Computed values

formula	theory	remark	effective workfunction Φ_eff [eV]
crystalline Nb3HfC4 in contact with a-Al2O3, interfacial oxygen 4.5 nm⁻²	r²SCAN	a learned potential made the glass; this method failed its lab check	4.134
crystalline MoTi on amorphous Al2O3 with 2 O/nm² between them	r²SCAN	a learned potential made the glass; this method failed its lab check	4.132